DFT results

CHOH(ads) on C2H5-precovered Ru(10-15) with a C2H5 areal density of 5.9 × 10^14 cm⁻², 1.35 nm² cell
functional: rev-vdW-DF2
remark: this method missed its lab check on clean surfaces; the layer rearranges into a higher form than its reference, and a lower one may exist; the layer has a lower arrangement that the search missed; the search may have missed a lower arrangement of the layer
formation energy relative to CH4(g), H2O(g) and H2(g): 1.26 eV
change in adsorption energy relative to the clean surface (positive = weaker binding): 0.41 eV

adsorbed SiCl2OCH3 on the silicon-terminated (210) surface of HfSi (indexed with b < c < a)
functional: rev-vdW-DF2
Bader charge on the adsorbate (net): -0.79 e
adsorbate-induced work function change, one adsorbate per 1.07 nm²: 0.09 eV
upper end of the adsorbate's harmonic vibrational spectrum: 3047 cm-1

interstitial O near the interface of amorphous Hf0.5Zr0.5O2 on amorphous SiO2, 5.8 Å into the amorphous Hf0.5Zr0.5O2 from interface 2, bonded to 2 O at charge +2, bonded to 1 Hf + 2 Zr at charge -2
functional: HSE
remark: one site in one model; a metastable level; the glass itself may hold the carrier; its depth differs with its charge; this method missed its lab check; includes rebonding
optical (vertical) transition level ε_opt(+1→0) with respect to the valence band maximum of amorphous Hf0.5Zr0.5O2: 2.71 eV
E_relax after vertical transition (+1 → 0): 1.78 eV
mass-weighted atomic displacement on charge capture or emission, ΔQ (+1/0): 13.8 amu^½ Å

AlF2I(ads) on Ni2Al3(10-11) with Al termination
functional: detailed balance with unit sticking on r2SCAN+rVV10//rev-vdW-DF2
remark: the same calculation in rev-vdW-DF2 missed its lab check on binding energies
log10 of the desorption rate constant in s⁻¹ at 200 °C: -12.9
log10 of the desorption rate constant in s⁻¹ at 300 °C: -7.7
log10 of the desorption rate constant in s⁻¹ at 400 °C: -4.1

rhombohedral InGaZnO4 (R3m) with V substituting for 11.1% of the Ga (1.4×10²¹ dopants per cm³), crystal with Ga and Zn in separate layers, periodic array of neutral dopants, at the undoped r2SCAN lattice, site symmetry m, no spin-orbit coupling
functional: r²SCAN
remark: not checked against measurements; another form is close in energy, and other methods may prefer it
doping-induced valence band edge shift (aligned at the host cores): 0.028 eV
remaining spectral weight at the top of the valence band: 96 %
V contribution to the valence band maximum: 0.8 %
exchange splitting of the valence band maximum (minority minus majority spin): 0.024 eV
CBM shift upon doping, with host-core alignment: 0.112 eV
remaining spectral weight at the bottom of the conduction band: 97 %

the reaction SiBr4* → SiBr3* + Br* on Si-terminated Mo3Si(110) precovered with 11.8 Si per nm², 1.35 nm² cell
functional: harmonic transition-state theory on RPBE//rev-vdW-DF2
remark: the surface itself rearranges; the saddle is mainly another motion than the bond's breaking
log10 k_b (s⁻¹ per site, unit coverages) at 300 °C: -0.2

zinc-blende GaSb (space group F-43m), interstitial Li, in the growth that favours it most, with chemical potentials relative to the elements of -0.85 eV for Li
functional: r2SCAN+rVV10 with HSE06 band edges + a hydrogenic model with r2SCAN's band mass
remark: an unsure finite-size correction; a lower state may be missing; not checked against measurements
formation energy E_f of the defect with charge 0 for a Fermi level at the top of the valence band: 0.87 eV

(101) surface of α-cristobalite SiO2 with 4.9 Q³ silanols/nm², band of the skeletal bend at N bonded to two C, Hf and Zn (mixed with the skeletal bend at Hf bonded to three N and O; Zn-N stretch of N bonded to two C, Hf and Zn; one mode per cell) at the reacting site after the step Zn-O-H* + Hf(NMe2)4 → Zn-O-Hf(NMe2)3* + HNMe2 (earlier: ZnMe2 binds at O-H and loses Me as CH4, then H2O replaces the grafted group's Me with OH, releasing CH4), 1.6 nm² cell
functional: GGA-PBEsol
remark: not checked against measurements; the product may have lower forms
IR intensity per cell with the field normal to the surface: 2.0 km/mol